Formula	Symmetry	Functional	Mean electron effective mass [m_e]
Br4 H2 Sc1 Y1	P-6m2	r2SCAN+rVV10	5.70
orthorhombic BaCl2	-	r2SCAN+rVV10	0.70
laurionite-type Sr(OH)I	-	r²SCAN	0.33
C4H18N2O9P2Zn	P-1	r2SCAN+rVV10	1.00